Computed values

| compound | symmetry | method | result |
|---|---|---|---|
| KScTe2 | #166 | the study of doping limits (r2SCAN+rVV10, against HSE06's band edges) | p-type doping limit above the valence-band top -0.76 eV; n-type doping limit below the conduction-band bottom -0.72 eV |
| 4H-indium mononitride | - | the study of doping limits (r2SCAN, against HSE06's band edges) | p-type doping limit above the valence-band top 0.07 eV; n-type doping limit below the conduction-band bottom -3.05 eV |
| CuGe2N3 | #36 | the study of doping limits (r2SCAN, against HSE06's band edges) | p-type doping limit above the valence-band top -0.13 eV; n-type doping limit below the conduction-band bottom 0.24 eV |
| Bi2MgO4 | P42/mbc | the study of doping limits (r2SCAN, against HSE06's band edges) | p-type doping limit above the valence-band top 1.19 eV |